Relaxed structures from a DFT study of these cases:
- ZrCl4 adsorbed on a full inhibitor layer of butanethiol (bound by BuSH + OH* → C4H9S* + H2O; 3.3 per nm²) on amorphous HfO2 with 6.7 OH per nm²
- the reaction O-H* + ZrCl4 → O-ZrCl3* + HCl at a full inhibitor layer of butanethiol (bound by BuSH + OH* → C4H9S* + H2O; 3.3 per nm²) on amorphous HfO2 with 6.7 OH per nm²
- the reaction [C4H9S]* + ZrCl4 → Cl* + [C4H9S]ZrCl3 at a full inhibitor layer of butanethiol (bound by BuSH + OH* → C4H9S* + H2O; 3.3 per nm²) on amorphous HfO2 with 6.7 OH per nm²
- ZrCl4 adsorbed on a full inhibitor layer of butanethiol (bound by BuSH + OH* → C4H9S* + H2O; 3.3 per nm²), less one molecule per cell, on amorphous HfO2 with 6.7 OH per nm²
- the reaction [C4H9S]* + ZrCl4 → Cl* + [C4H9S]ZrCl3 at a full inhibitor layer of butanethiol (bound by BuSH + OH* → C4H9S* + H2O; 3.3 per nm²), less one molecule per cell, on amorphous HfO2 with 6.7 OH per nm²
- the reaction O-H* + ZrCl4 → O-ZrCl3* + HCl at a full inhibitor layer of butanethiol (bound by BuSH + OH* → C4H9S* + H2O; 3.3 per nm²), less one molecule per cell, on amorphous HfO2 with 6.7 OH per nm²

They can include metastable forms and reference structures, such as a clean host or a free molecule. Learned potentials proposed many of the starting structures, and made any amorphous part.

A slab (C16Cl4H46Hf28O59S4Zr), relaxed in r2SCAN+rVV10 with the first 49 atoms held:
158
Lattice="11.0452 0 0 -0.3012 10.8186 0 0 0 30" pbc="T T F"
H 3.936 6.808 6
O 4.147 7.473 6.655
H 0.503 1.544 7.021
H 2.618 3.776 7.005
O 1.034 0.885 7.479
O 1.971 3.436 7.627
H 6.892 8.544 7.691
O 1.544 9.102 7.87
O 9.528 8.735 8.066
Hf 3.057 7.979 8.209
H 4.377 10.627 8.22
O 2.018 6.307 8.3
O 4.565 9.685 8.312
O 6.901 8.257 8.61
Hf -0.088 9.996 8.559
O 10.165 4.413 8.75
Hf 2.333 1.742 8.914
O 4.261 1.958 8.916
Hf 1.026 4.792 8.981
H 6.879 6.044 8.958
O 9.872 0.572 9.287
O 6.962 5.309 9.578
O 7.571 2.533 9.751
Hf 8.725 8.243 9.782
O 1.72 0.124 9.932
Hf 5.617 9.168 10.042
O 1.548 3.061 10.13
Hf 8.717 4.309 10.109
O 3.958 7.954 10.117
Hf 5.618 2.347 10.356
O 9.403 6.454 10.389
O 10.53 9.066 10.431
O 5.564 0.263 10.567
Hf 8.797 1.012 10.78
O 7.66 9.826 10.836
O 0.983 5.385 10.872
O 5.046 4.194 10.951
O 6.887 7.56 10.973
O 9.74 2.813 11.216
Hf 6.206 5.764 11.69
O 1.466 8.172 11.661
Hf 0.733 10.249 11.7
Hf -0.152 6.857 11.828
Hf 0.517 3.438 11.92
O 7.726 4.499 11.956
O 4.279 2.079 12.061
O 6.846 1.814 12.203
Hf 3.387 7.977 12.179
O 5.192 9.052 12.168
O 9.978 0.193 12.256
O 1.014 1.501 12.361
O 4.188 6.155 12.362
O 10.274 5.044 12.611
O 2.804 10.185 12.592
Hf 5.135 0.314 12.685
Hf 7.376 8.702 12.742
Hf 4.043 3.966 12.804
O 9.404 8.125 12.807
O 2.051 4.114 13.157
O 6.811 6.862 13.405
O 6.675 10.441 13.518
Hf 7.404 3.17 13.58
O 5.794 4.374 13.614
O 0.435 9.915 13.723
O 0.399 6.849 13.918
Hf 10.781 1.077 13.995
O -0.033 3.154 14.215
O 8.85 1.784 14.293
O 3.028 8.075 14.284
O 3.811 2.777 14.539
O 4.429 0.135 14.649
Hf 10.257 5.125 14.595
O 8.261 4.718 14.849
Hf 10.129 8.607 14.753
Hf 2.224 10.092 14.765
O 7.874 8.695 14.928
O 6.469 1.867 14.968
H 4.801 7.124 15.018
Hf 7.887 0.218 15.15
O 1.568 1.225 15.088
Hf 1.929 3.352 15.08
O 3.284 5.273 15.259
Hf 7.474 6.626 15.292
O 9.583 10.522 15.346
Hf 1.856 6.828 15.414
O 9.496 6.823 15.581
O 0.819 5.016 15.814
O 5.359 6.817 15.755
O 0.938 8.618 15.826
Hf 4.698 1.701 15.964
H 6.539 3.595 16.587
O 5.594 3.53 16.764
O 3.149 3.171 16.908
Hf 4.459 5.244 16.863
S 3.024 10.625 17.25
S 6.745 0.459 17.391
O 2.821 6.727 17.382
H 1.497 1.319 17.549
H 2.643 3.075 17.733
S 6.91 6.091 17.744
H 3.019 7.58 17.812
H 5.488 9.102 17.788
H 0.004 10.02 17.75
H 7.225 9.137 18.12
C 1.926 0.542 18.181
H 7.625 3.823 18.18
H 8.982 4.963 18.17
C 6.285 9.672 18.27
C 7.959 4.806 18.522
Cl 10.808 7 18.586
C 0.537 10.407 18.623
Cl 0.904 3.762 18.874
H 10.422 1.124 19.044
H 2.377 1.011 19.059
H 0.977 9.548 19.13
H 8.971 9.724 19.315
H 5.246 2.926 19.534
S 4.085 5.003 19.454
C 10.911 0.294 19.566
H 3.493 2.66 19.568
Zr 1.654 5.987 19.626
C 6.006 9.882 19.746
H 4.973 10.224 19.869
C 4.305 3.262 19.98
C 7.894 4.863 20.041
Cl 2.82 8.059 20.132
C 9.565 10.16 20.122
H 6.653 10.681 20.124
H 5.637 7.798 20.166
H 7.978 2.73 20.302
H 9.548 3.513 20.316
H 0.429 0.746 20.391
H 6.849 4.959 20.36
H 8.412 5.762 20.392
H 7.289 8.309 20.447
C 6.244 8.617 20.564
C 8.515 3.617 20.665
H 10.033 9.333 20.662
H 8.882 10.67 20.806
H 3.885 1.034 21.504
H 5.598 1.403 21.519
C 4.334 3.143 21.493
Cl 0.994 5.586 21.837
C 4.632 1.713 21.933
H 3.372 3.47 21.902
H 5.092 3.821 21.898
C 5.923 8.831 22.036
C 8.488 3.653 22.187
H 4.873 9.102 22.168
H 6.533 9.634 22.457
H 8.924 2.748 22.613
H 7.464 3.741 22.561
H 9.055 4.506 22.565
H 6.109 7.928 22.62
C 4.651 1.568 23.448
H 4.865 0.541 23.745
H 3.689 1.851 23.88
H 5.416 2.211 23.891

A slab (C16Cl4H46Hf28O59S4Zr), relaxed in r2SCAN+rVV10 with the first 49 atoms held:
158
Lattice="11.0452 0 0 -0.3012 10.8186 0 0 0 30" pbc="T T F"
H 3.936 6.808 6
O 4.147 7.473 6.655
H 0.503 1.544 7.021
H 2.618 3.776 7.005
O 1.034 0.885 7.479
O 1.971 3.436 7.627
H 6.892 8.544 7.691
O 1.544 9.102 7.87
O 9.528 8.735 8.066
Hf 3.057 7.979 8.209
H 4.377 10.627 8.22
O 2.018 6.307 8.3
O 4.565 9.685 8.312
O 6.901 8.257 8.61
Hf -0.088 9.996 8.559
O 10.165 4.413 8.75
Hf 2.333 1.742 8.914
O 4.261 1.958 8.916
Hf 1.026 4.792 8.981
H 6.879 6.044 8.958
O 9.872 0.572 9.287
O 6.962 5.309 9.578
O 7.571 2.533 9.751
Hf 8.725 8.243 9.782
O 1.72 0.124 9.932
Hf 5.617 9.168 10.042
O 1.548 3.061 10.13
Hf 8.717 4.309 10.109
O 3.958 7.954 10.117
Hf 5.618 2.347 10.356
O 9.403 6.454 10.389
O 10.53 9.066 10.431
O 5.564 0.263 10.567
Hf 8.797 1.012 10.78
O 7.66 9.826 10.836
O 0.983 5.385 10.872
O 5.046 4.194 10.951
O 6.887 7.56 10.973
O 9.74 2.813 11.216
Hf 6.206 5.764 11.69
O 1.466 8.172 11.661
Hf 0.733 10.249 11.7
Hf -0.152 6.857 11.828
Hf 0.517 3.438 11.92
O 7.726 4.499 11.956
O 4.279 2.079 12.061
O 6.846 1.814 12.203
Hf 3.387 7.977 12.179
O 5.192 9.052 12.168
O 9.976 0.19 12.258
O 1.012 1.498 12.363
O 4.195 6.158 12.38
O 10.279 5.041 12.613
O 2.807 10.189 12.593
Hf 5.139 0.315 12.684
Hf 7.379 8.704 12.743
Hf 4.04 3.961 12.808
O 9.405 8.125 12.808
O 2.047 4.103 13.153
O 6.838 6.857 13.4
O 6.677 10.442 13.525
Hf 7.404 3.174 13.581
O 5.793 4.367 13.604
O 0.44 9.907 13.727
O 0.389 6.85 13.92
Hf 10.782 1.07 13.996
O -0.037 3.151 14.223
O 8.851 1.784 14.297
O 3.005 8.08 14.258
O 3.809 2.772 14.549
O 4.437 0.14 14.649
Hf 10.264 5.135 14.599
O 8.261 4.74 14.825
H 4.857 6.831 14.819
Hf 10.131 8.601 14.757
Hf 2.239 10.085 14.762
O 7.875 8.688 14.931
O 6.47 1.882 14.977
O 1.566 1.207 15.092
Hf 1.916 3.339 15.08
Hf 7.89 0.226 15.154
O 3.27 5.232 15.231
Hf 7.473 6.625 15.295
Hf 1.879 6.832 15.408
O 9.583 10.52 15.35
O 5.369 6.658 15.625
O 9.508 6.826 15.62
O 0.818 5.017 15.827
O 0.925 8.603 15.844
Hf 4.704 1.708 15.971
O 5.558 3.53 16.848
H 6.515 3.597 16.762
O 3.088 3.103 16.907
Hf 4.38 5.252 16.877
H 8.522 3.949 17.219
O 2.982 6.812 17.226
S 3.107 10.564 17.244
S 6.802 0.534 17.417
H 10.611 2.419 17.385
H 1.282 0.791 17.489
H 2.734 3.012 17.802
H 9.588 5.243 17.754
S 6.733 6.262 17.795
H 5.573 9.178 17.856
H 0.484 3.796 18.028
C 8.889 4.477 18.109
H 2.659 7.18 18.057
H 0.717 9.17 18.122
C 1.937 0.281 18.196
C 10.875 2.963 18.302
H 7.286 9.267 18.3
C 6.328 9.786 18.357
H 10.319 0.062 18.665
C 7.743 5.149 18.838
H 2.278 1.003 18.945
H 0.378 2.282 18.947
C 0.9 9.95 18.865
C 9.627 3.484 18.994
H 8.963 2.65 19.248
H 5.426 3.132 19.229
H 7.064 4.405 19.254
Cl 0.781 6.434 19.32
H 9.572 8.502 19.32
S 3.691 4.765 19.425
C 10.61 10.405 19.457
H 1.526 9.51 19.649
H 8.122 5.75 19.669
C 5.945 10.06 19.798
H 4.998 10.613 19.821
H 9.895 3.966 19.94
C 4.735 3.379 20.036
C 9.811 9.262 20.07
H 0.043 0.358 20.215
H 4.075 2.521 20.185
H 5.03 8.146 20.191
H 6.697 10.715 20.253
H 6.747 8.203 20.526
H 8.873 9.624 20.497
C 5.818 8.779 20.615
H 7.107 2.39 20.82
H 10.37 8.764 20.865
H 6.018 4.654 21.202
Zr 1.665 5.161 21.158
C 5.481 3.706 21.317
Cl 1.761 2.805 21.484
C 6.457 2.591 21.681
H 5.897 1.667 21.859
H 4.769 3.859 22.134
C 5.528 9.07 22.081
H 4.58 9.602 22.196
Cl 10.65 5.386 22.326
H 6.314 9.693 22.516
Cl 3.029 6.36 22.628
H 7.909 3.826 22.714
H 5.464 8.152 22.666
C 7.307 2.933 22.896
H 7.99 2.12 23.145
H 6.682 3.125 23.771

A slab (C16Cl4H46Hf28O59S4Zr), relaxed in r2SCAN+rVV10 with the first 49 atoms held:
158
Lattice="11.0452 0 0 -0.3012 10.8186 0 0 0 30" pbc="T T F"
H 3.936 6.808 6
O 4.147 7.473 6.655
H 0.503 1.544 7.021
H 2.618 3.776 7.005
O 1.034 0.885 7.479
O 1.971 3.436 7.627
H 6.892 8.544 7.691
O 1.544 9.102 7.87
O 9.528 8.735 8.066
Hf 3.057 7.979 8.209
H 4.377 10.627 8.22
O 2.018 6.307 8.3
O 4.565 9.685 8.312
O 6.901 8.257 8.61
Hf -0.088 9.996 8.559
O 10.165 4.413 8.75
Hf 2.333 1.742 8.914
O 4.261 1.958 8.916
Hf 1.026 4.792 8.981
H 6.879 6.044 8.958
O 9.872 0.572 9.287
O 6.962 5.309 9.578
O 7.571 2.533 9.751
Hf 8.725 8.243 9.782
O 1.72 0.124 9.932
Hf 5.617 9.168 10.042
O 1.548 3.061 10.13
Hf 8.717 4.309 10.109
O 3.958 7.954 10.117
Hf 5.618 2.347 10.356
O 9.403 6.454 10.389
O 10.53 9.066 10.431
O 5.564 0.263 10.567
Hf 8.797 1.012 10.78
O 7.66 9.826 10.836
O 0.983 5.385 10.872
O 5.046 4.194 10.951
O 6.887 7.56 10.973
O 9.74 2.813 11.216
Hf 6.206 5.764 11.69
O 1.466 8.172 11.661
Hf 0.733 10.249 11.7
Hf -0.152 6.857 11.828
Hf 0.517 3.438 11.92
O 7.726 4.499 11.956
O 4.279 2.079 12.061
O 6.846 1.814 12.203
Hf 3.387 7.977 12.179
O 5.192 9.052 12.168
O 9.975 0.193 12.258
O 1.01 1.502 12.358
O 4.188 6.153 12.361
O 10.274 5.044 12.608
O 2.806 10.182 12.591
Hf 5.14 0.315 12.684
Hf 7.377 8.701 12.743
Hf 4.041 3.965 12.802
O 9.402 8.124 12.811
O 2.049 4.118 13.158
O 6.809 6.864 13.405
O 6.677 10.44 13.524
Hf 7.397 3.167 13.588
O 5.791 4.372 13.614
O 0.434 9.914 13.722
O 0.401 6.849 13.915
Hf 10.778 1.076 13.995
O -0.039 3.153 14.215
O 8.843 1.779 14.302
O 3.027 8.069 14.277
O 3.812 2.787 14.544
O 4.423 0.145 14.644
Hf 10.254 5.127 14.591
O 8.259 4.72 14.848
Hf 10.13 8.608 14.758
Hf 2.233 10.085 14.755
O 7.873 8.694 14.933
O 6.456 1.865 14.977
H 4.802 7.083 14.996
O 1.572 1.226 15.073
Hf 1.923 3.351 15.079
Hf 7.883 0.212 15.161
O 3.28 5.267 15.28
Hf 7.476 6.629 15.294
O 9.582 10.521 15.349
Hf 1.856 6.826 15.409
O 9.501 6.823 15.588
O 5.357 6.797 15.744
O 0.815 5.021 15.808
O 0.939 8.615 15.822
Hf 4.675 1.699 15.969
H 6.535 3.564 16.652
O 5.581 3.523 16.786
O 3.118 3.145 16.909
Hf 4.465 5.239 16.876
S 2.997 10.569 17.253
S 6.709 0.485 17.388
H 1.144 0.814 17.389
O 2.837 6.761 17.389
H 2.596 3.06 17.726
S 6.9 6.14 17.744
H 3.101 7.64 17.722
H 6.188 8.943 17.859
H 0.806 9.935 17.867
C 1.642 0.06 18.002
H 8.999 5.054 18.154
H 7.64 3.934 18.387
C 6.25 9.84 18.478
C 8.003 4.946 18.594
Cl -0.116 7.31 18.713
Cl 0.919 3.978 18.816
H 8.308 9.437 18.961
H 5.287 9.954 18.978
H 3.92 2.585 19.139
H 10.668 1.193 19.304
C 1.643 0.462 19.462
S 4.144 4.977 19.48
C 7.394 9.758 19.475
H 2.13 1.433 19.586
Zr 1.798 6.16 19.595
H 10.496 10.38 19.945
H 7.6 10.757 19.878
C 0.208 0.557 19.98
H 6.189 2.933 20.024
C 4.074 3.222 20.011
C 8.043 5.198 20.093
Cl 3.145 8.122 20.077
H 1.906 10.557 20.056
H 6.807 7.824 20.21
H 5.081 0.71 20.317
H 8.515 6.168 20.277
H 9.836 4.071 20.476
H 7.018 5.267 20.475
H 8.365 3.131 20.619
C 7.076 8.802 20.62
C 5.352 2.806 20.717
H 3.201 3.133 20.658
C 8.806 4.111 20.842
H 9.142 8.318 21.078
H 6.186 9.163 21.148
C 5.294 1.35 21.182
C 0.135 1.118 21.393
H 0.555 2.127 21.433
H 6.289 1.064 21.537
H 5.537 3.467 21.57
C 8.242 8.668 21.59
H 10.147 1.178 21.744
Cl 1.236 5.723 21.83
H 3.249 1.271 21.937
H 0.689 0.491 22.096
H 8.482 9.631 22.05
C 4.269 1.085 22.278
C 8.802 4.353 22.345
H 8.018 7.962 22.392
H 4.312 0.045 22.607
H 9.245 5.323 22.58
H 7.783 4.345 22.743
H 9.377 3.59 22.873
H 4.452 1.722 23.147

A slab (C16H46Hf28O59S4), relaxed in r2SCAN+rVV10 with the first 49 atoms held:
153
Lattice="11.0452 0 0 -0.3012 10.8186 0 0 0 30" pbc="T T F"
H 3.936 6.808 6
O 4.147 7.473 6.655
H 0.503 1.544 7.021
H 2.618 3.776 7.005
O 1.034 0.885 7.479
O 1.971 3.436 7.627
H 6.892 8.544 7.691
O 1.544 9.102 7.87
O 9.528 8.735 8.066
Hf 3.057 7.979 8.209
H 4.377 10.627 8.22
O 2.018 6.307 8.3
O 4.565 9.685 8.312
O 6.901 8.257 8.61
Hf -0.088 9.996 8.559
O 10.165 4.413 8.75
Hf 2.333 1.742 8.914
O 4.261 1.958 8.916
Hf 1.026 4.792 8.981
H 6.879 6.044 8.958
O 9.872 0.572 9.287
O 6.962 5.309 9.578
O 7.571 2.533 9.751
Hf 8.725 8.243 9.782
O 1.72 0.124 9.932
Hf 5.617 9.168 10.042
O 1.548 3.061 10.13
Hf 8.717 4.309 10.109
O 3.958 7.954 10.117
Hf 5.618 2.347 10.356
O 9.403 6.454 10.389
O 10.53 9.066 10.431
O 5.564 0.263 10.567
Hf 8.797 1.012 10.78
O 7.66 9.826 10.836
O 0.983 5.385 10.872
O 5.046 4.194 10.951
O 6.887 7.56 10.973
O 9.74 2.813 11.216
Hf 6.206 5.764 11.69
O 1.466 8.172 11.661
Hf 0.733 10.249 11.7
Hf -0.152 6.857 11.828
Hf 0.517 3.438 11.92
O 7.726 4.499 11.956
O 4.279 2.079 12.061
O 6.846 1.814 12.203
Hf 3.387 7.977 12.179
O 5.192 9.052 12.168
O 9.967 0.188 12.261
O 1.005 1.499 12.359
O 4.178 6.151 12.36
O 10.28 5.032 12.607
O 2.802 10.182 12.59
Hf 5.136 0.318 12.681
Hf 7.378 8.718 12.735
Hf 4.022 3.963 12.799
O 9.396 8.115 12.8
O 2.038 4.135 13.184
O 6.815 6.875 13.394
O 6.662 10.449 13.545
Hf 7.378 3.183 13.599
O 5.774 4.392 13.61
O 0.424 9.892 13.712
O 0.397 6.846 13.91
Hf 10.776 1.069 13.994
O 8.835 1.788 14.288
O -0.031 3.139 14.255
O 3.033 8.061 14.269
O 3.788 2.779 14.532
O 4.419 0.164 14.638
Hf 10.276 5.125 14.589
Hf 10.134 8.609 14.746
Hf 2.228 10.084 14.739
O 8.275 4.741 14.816
O 7.896 8.707 14.917
O 6.453 1.919 15.033
O 1.574 1.162 15.058
Hf 1.926 3.318 15.137
Hf 7.881 0.25 15.165
H 4.871 7.511 15.163
Hf 7.5 6.665 15.263
O 3.289 5.212 15.431
Hf 1.879 6.825 15.422
O 9.575 10.533 15.353
O 9.516 6.828 15.602
O 5.464 7.083 15.809
O 0.909 8.595 15.836
O 0.812 5.019 15.852
Hf 4.626 1.714 15.991
O 5.36 3.62 16.807
H 6.323 3.598 16.755
O 2.863 2.683 16.938
Hf 4.524 5.543 16.917
O 3.016 7.073 17.177
S 3.125 10.393 17.203
H 8.608 4.282 17.285
S 6.759 0.61 17.428
H 3.129 7.967 17.544
H 1.439 0.812 17.663
H 2.931 3.296 17.703
S 7.044 6.057 17.735
H 0.944 9.905 18.014
H 6.018 9.149 18.094
C 1.603 10.768 18.141
C 8.149 4.67 18.199
H 10.771 3.76 18.637
H 7.534 3.876 18.627
H 8.432 9.457 18.592
C 6.363 10.042 18.62
H 9.746 5.985 18.771
H 4.862 2.887 19.078
S 3.544 4.924 19.151
C 9.206 5.128 19.189
C 7.688 9.8 19.322
H 5.585 10.324 19.334
C 10.195 4.019 19.533
C 2.184 0.224 19.606
H 2.92 1.032 19.687
H 8.066 10.747 19.726
H 9.643 3.116 19.823
H 0.494 1.514 19.882
C 4.49 3.531 19.881
H 7.157 7.842 20.032
H 8.712 5.482 20.101
H 2.335 10.159 20.072
H 6.989 2.377 20.206
H 6.223 4.741 20.248
H -0.138 10.647 20.224
C 0.913 0.616 20.35
H 0.631 5.35 20.386
H 9.634 8.149 20.429
C 7.557 8.774 20.444
H 3.766 2.955 20.46
C 0.094 4.438 20.651
C 5.649 3.967 20.766
H 0.844 3.671 20.851
C 6.565 2.795 21.128
C 8.884 8.505 21.14
H 6.821 9.133 21.173
H 5.082 1.209 21.306
H 10.587 4.622 21.576
H 9.276 9.413 21.607
H 7.411 3.173 21.712
H 5.259 4.437 21.675
C 1.156 0.868 21.831
C 5.868 1.68 21.901
H 8.781 7.748 21.92
H 1.915 1.642 21.978
H 6.574 0.898 22.186
H 0.247 1.197 22.339
H 1.209 10.781 22.33
H 5.406 2.063 22.814

A slab (C16H46Hf28O59S4), relaxed in r2SCAN+rVV10 with the first 49 atoms held:
153
Lattice="11.0452 0 0 -0.3012 10.8186 0 0 0 30" pbc="T T F"
H 3.936 6.808 6
O 4.147 7.473 6.655
H 0.503 1.544 7.021
H 2.618 3.776 7.005
O 1.034 0.885 7.479
O 1.971 3.436 7.627
H 6.892 8.544 7.691
O 1.544 9.102 7.87
O 9.528 8.735 8.066
Hf 3.057 7.979 8.209
H 4.377 10.627 8.22
O 2.018 6.307 8.3
O 4.565 9.685 8.312
O 6.901 8.257 8.61
Hf -0.088 9.996 8.559
O 10.165 4.413 8.75
Hf 2.333 1.742 8.914
O 4.261 1.958 8.916
Hf 1.026 4.792 8.981
H 6.879 6.044 8.958
O 9.872 0.572 9.287
O 6.962 5.309 9.578
O 7.571 2.533 9.751
Hf 8.725 8.243 9.782
O 1.72 0.124 9.932
Hf 5.617 9.168 10.042
O 1.548 3.061 10.13
Hf 8.717 4.309 10.109
O 3.958 7.954 10.117
Hf 5.618 2.347 10.356
O 9.403 6.454 10.389
O 10.53 9.066 10.431
O 5.564 0.263 10.567
Hf 8.797 1.012 10.78
O 7.66 9.826 10.836
O 0.983 5.385 10.872
O 5.046 4.194 10.951
O 6.887 7.56 10.973
O 9.74 2.813 11.216
Hf 6.206 5.764 11.69
O 1.466 8.172 11.661
Hf 0.733 10.249 11.7
Hf -0.152 6.857 11.828
Hf 0.517 3.438 11.92
O 7.726 4.499 11.956
O 4.279 2.079 12.061
O 6.846 1.814 12.203
Hf 3.387 7.977 12.179
O 5.192 9.052 12.168
O 9.97 0.187 12.259
O 1.006 1.499 12.356
O 4.179 6.152 12.36
O 10.278 5.032 12.609
O 2.805 10.184 12.592
Hf 5.132 0.317 12.682
Hf 7.378 8.716 12.737
Hf 4.025 3.962 12.799
O 9.397 8.117 12.798
O 2.04 4.135 13.181
O 6.825 6.87 13.394
O 6.659 10.449 13.544
Hf 7.382 3.184 13.595
O 5.776 4.393 13.609
O 0.427 9.893 13.713
O 0.394 6.846 13.91
Hf 10.776 1.07 13.99
O 8.838 1.794 14.28
O -0.029 3.14 14.251
O 3.033 8.062 14.269
O 3.792 2.78 14.532
O 4.42 0.168 14.645
Hf 10.273 5.123 14.592
Hf 10.131 8.609 14.745
Hf 2.229 10.087 14.741
O 8.271 4.735 14.834
O 7.896 8.702 14.913
O 6.46 1.934 15.037
O 1.575 1.165 15.051
Hf 1.928 3.32 15.134
H 4.864 7.454 15.113
Hf 7.877 0.258 15.157
Hf 7.501 6.658 15.269
O 9.572 10.535 15.347
O 3.285 5.218 15.43
Hf 1.874 6.827 15.421
O 9.516 6.827 15.604
O 0.811 5.018 15.849
O 5.453 7.053 15.779
O 0.908 8.596 15.836
Hf 4.63 1.72 15.997
H 6.331 3.633 16.62
O 5.383 3.629 16.8
O 2.87 2.694 16.932
Hf 4.514 5.538 16.923
O 3.007 7.069 17.184
S 3.075 10.43 17.223
S 6.749 0.516 17.42
H 1.285 0.737 17.48
H 3.095 7.955 17.572
H 2.932 3.301 17.704
H 5.593 9.11 17.722
S 6.998 6.154 17.766
H 9.048 4.943 18.007
H 0.927 9.886 18.059
C 1.506 10.812 18.083
H 7.657 3.874 18.245
H 7.25 9.259 18.322
C 6.269 9.738 18.306
C 8.069 4.858 18.485
S 3.568 4.862 19.154
H 4.394 2.586 19.329
C 1.992 0.486 19.505
H 2.544 1.433 19.499
H 5.691 3.745 19.535
H 0.029 1.36 19.584
C 5.735 9.946 19.71
H 4.816 10.539 19.651
C 4.657 3.534 19.81
H 4.727 8.044 19.817
C 8.181 5.031 19.992
H 2.293 10.589 20.077
C 0.644 0.686 20.191
H 8.654 5.994 20.211
H -0.189 10.547 20.217
H 9.985 3.876 20.25
H 6.454 10.535 20.292
H 8.505 2.942 20.385
H 7.176 5.078 20.426
C 5.442 8.626 20.413
H 6.354 8.02 20.454
C 8.965 3.901 20.652
C 4.518 3.414 21.317
H 4.94 1.311 21.42
C 0.776 1.243 21.601
H 1.22 2.242 21.587
H 6.359 2.326 21.576
H 3.46 3.303 21.577
H 4.85 4.348 21.786
C 4.887 8.834 21.816
H 3.954 9.402 21.787
C 5.308 2.236 21.876
H 10.849 1.314 22.092
H 1.414 0.604 22.217
C 9.004 4.057 22.167
H 4.681 7.882 22.309
H 9.495 4.991 22.45
H 5.593 9.391 22.438
H 9.546 3.24 22.644
H 7.993 4.076 22.58
C 5.209 2.135 23.392
H 4.17 2.011 23.707
H 5.778 1.287 23.776
H 5.592 3.04 23.871

A slab (C16Cl3H45Hf28O59S4Zr), relaxed in r2SCAN+rVV10 with the first 49 atoms held:
156
Lattice="11.0452 0 0 -0.3012 10.8186 0 0 0 30" pbc="T T F"
H 3.936 6.808 6
O 4.147 7.473 6.655
H 0.503 1.544 7.021
H 2.618 3.776 7.005
O 1.034 0.885 7.479
O 1.971 3.436 7.627
H 6.892 8.544 7.691
O 1.544 9.102 7.87
O 9.528 8.735 8.066
Hf 3.057 7.979 8.209
H 4.377 10.627 8.22
O 2.018 6.307 8.3
O 4.565 9.685 8.312
O 6.901 8.257 8.61
Hf -0.088 9.996 8.559
O 10.165 4.413 8.75
Hf 2.333 1.742 8.914
O 4.261 1.958 8.916
Hf 1.026 4.792 8.981
H 6.879 6.044 8.958
O 9.872 0.572 9.287
O 6.962 5.309 9.578
O 7.571 2.533 9.751
Hf 8.725 8.243 9.782
O 1.72 0.124 9.932
Hf 5.617 9.168 10.042
O 1.548 3.061 10.13
Hf 8.717 4.309 10.109
O 3.958 7.954 10.117
Hf 5.618 2.347 10.356
O 9.403 6.454 10.389
O 10.53 9.066 10.431
O 5.564 0.263 10.567
Hf 8.797 1.012 10.78
O 7.66 9.826 10.836
O 0.983 5.385 10.872
O 5.046 4.194 10.951
O 6.887 7.56 10.973
O 9.74 2.813 11.216
Hf 6.206 5.764 11.69
O 1.466 8.172 11.661
Hf 0.733 10.249 11.7
Hf -0.152 6.857 11.828
Hf 0.517 3.438 11.92
O 7.726 4.499 11.956
O 4.279 2.079 12.061
O 6.846 1.814 12.203
Hf 3.387 7.977 12.179
O 5.192 9.052 12.168
O 9.973 0.186 12.258
O 1.009 1.496 12.359
O 4.19 6.156 12.356
O 10.274 5.045 12.612
O 2.805 10.184 12.597
Hf 5.131 0.315 12.686
Hf 7.379 8.706 12.739
Hf 4.044 3.975 12.812
O 9.411 8.122 12.81
O 2.048 4.102 13.143
O 6.813 6.864 13.398
O 6.674 10.442 13.517
Hf 7.407 3.168 13.579
O 5.799 4.374 13.621
O 0.438 9.911 13.724
O 0.418 6.834 13.926
Hf 10.777 1.071 13.992
O -0.038 3.149 14.206
O 8.848 1.778 14.296
O 3.041 8.079 14.291
O 3.804 2.763 14.537
Hf 10.265 5.124 14.596
O 4.432 0.126 14.658
O 8.268 4.716 14.845
Hf 10.138 8.607 14.753
Hf 2.227 10.083 14.77
O 7.875 8.698 14.923
O 6.469 1.868 14.971
H 4.803 7.207 15.016
Hf 7.884 0.215 15.149
O 1.561 1.219 15.084
Hf 1.922 3.337 15.063
O 3.309 5.267 15.171
Hf 7.477 6.628 15.279
Hf 1.882 6.816 15.426
O 9.584 10.518 15.351
O 9.496 6.823 15.565
O 5.357 6.869 15.743
O 0.823 4.99 15.833
O 0.947 8.614 15.825
Hf 4.692 1.706 15.963
H 6.49 3.61 16.544
O 5.549 3.541 16.743
Hf 4.448 5.291 16.816
O 3.084 3.182 16.912
S 3.017 10.66 17.268
S 6.745 0.468 17.398
O 2.771 6.566 17.377
H 1.361 1.213 17.503
H 2.617 3.038 17.748
S 6.912 6.088 17.72
H 5.443 9.119 17.719
H 0.206 9.748 17.923
H 8.924 4.834 18.095
C 1.894 0.544 18.182
H 7.492 3.793 18.186
H 7.153 9.134 18.177
C 6.212 9.68 18.254
C 7.908 4.757 18.488
Cl 10.706 6.895 18.461
C 0.64 10.327 18.741
H 10.355 0.903 18.937
H 2.314 1.135 19
Zr 1.827 6.076 19.06
H 9.108 9.428 19.339
Cl 0.989 3.825 19.38
S 4.191 5.005 19.424
H 1.187 9.618 19.369
H 5.302 2.901 19.519
C 10.886 0.176 19.563
H 3.544 2.691 19.618
C 5.826 9.895 19.704
H 4.854 10.399 19.742
C 4.388 3.279 19.984
C 7.912 4.848 20.007
H 5.033 7.917 20.01
C 9.599 9.988 20.138
H 9.405 3.307 20.179
H 6.553 10.567 20.173
H 8.531 5.697 20.316
H 0.296 0.755 20.376
H 7.759 2.733 20.362
H 6.897 5.049 20.367
H 6.73 8.073 20.403
C 5.764 8.584 20.478
C 8.437 3.555 20.626
H 8.827 10.481 20.733
H 10.108 9.262 20.775
Cl 2.134 7.46 20.954
H 5.643 1.409 21.542
C 4.46 3.202 21.499
H 3.916 1.121 21.59
H 3.526 3.585 21.924
H 5.259 3.858 21.86
C 5.398 8.802 21.939
C 4.707 1.775 21.975
H 4.429 9.297 22.028
C 8.582 3.647 22.138
H 9.295 4.427 22.414
H 6.143 9.428 22.439
H 5.335 7.855 22.478
H 8.935 2.706 22.563
H 7.628 3.891 22.613
C 4.767 1.673 23.493
H 4.945 0.645 23.813
H 3.833 2.01 23.946
H 5.573 2.293 23.893
